[RPBE//rev-vdW-DF2] the reaction cyclo[CCHCH(O)CHCHCH]* + O* → cyclo[CCCH(O)CHCHCH]* + OH* on Rh(211) (remark: not checked against measurements): reaction energy E_rxn, non-interacting separate adsorbates = -0.38 eV